Simulation summary

compound  system  method  remark  shortest edge of the pseudocubic cell [Å]  middle edge of the pseudocubic cell [Å]  longest edge of the pseudocubic cell [Å]
tetragonal Hf0.5Zr0.5O2 in P42/nmc with Al at 6.25% and Ti at 3.12% of the cation sites and O vacancies at 1.56% of the O sites for charge neutrality  fully relaxed, single Zr15Hf14Al2TiO63 SQS  HSE  not checked against measurements; the tetragonal cell is distorted, and is tetragonal only on average  5.055  5.062  5.206